Computed values

At the r2SCAN meta-GGA level, vanadium mononitride (P$\bar{6}$m2) shows a ⟨q$_{Bader}$⟩ (V) of 1.47 e and a ⟨q$_{Bader}$⟩ (N) of -1.47 e.
At the r2SCAN+rVV10 level, Pca2_1 Hf$_{0.5}$Zr$_{0.5}$O$_{2}$:V with 12.5% V and 3.12% charge-compensating vacancies, both on the cation sublattice (fully relaxed, single Zr$_{14}$Hf$_{13}$V$_{4}$O$_{64}$ SQS) shows a mean atomic charge of V from Bader analysis of 2.34 e, a mean atomic charge of Hf from Bader analysis of 2.73 e, a mean atomic charge of Zr from Bader analysis of 2.68 e and a mean atomic charge of O from Bader analysis of -1.29 e.
According to r2SCAN+rVV10, co-substituted antipolar Pbca-HfO$_{2}$ with V at a cation fraction of 6.25% and N at an anion fraction of 3.12% (fully relaxed, single Hf$_{30}$V$_{2}$O$_{62}$N$_{2}$ SQS) has a mean atomic charge of V from Bader analysis of 2.17 e, a mean atomic charge of Hf from Bader analysis of 2.73 e, a mean atomic charge of O from Bader analysis of -1.35 e and a mean atomic charge of N from Bader analysis of -1.15 e.
According to r2SCAN+rVV10, antipolar orthorhombic (Pbca) ZrO2 with V on 12.5% of the cation sites and compensating vacancies on 3.12% of the cation sites (stress-free, one quasi-random Zr27V4O64 cell) has a mean atomic charge of V from Bader analysis of 2.32 e, a mean atomic charge of Zr from Bader analysis of 2.68 e and a mean atomic charge of O from Bader analysis of -1.28 e.
According to r2SCAN+rVV10, t-phase HfO$_{2}$ (P42/nmc) doped with 3.12% V (cation-site basis) and 1.56% N (anion-site basis) (fully relaxed, single Hf$_{31}$VO$_{63}$N SQS) (remark: the tetragonal cell is distorted, and is tetragonal only on average) has a mean atomic charge of V from Bader analysis of 2.22 e, a mean atomic charge of Hf from Bader analysis of 2.73 e, a mean atomic charge of O from Bader analysis of -1.36 e and a mean atomic charge of N from Bader analysis of -1.34 e.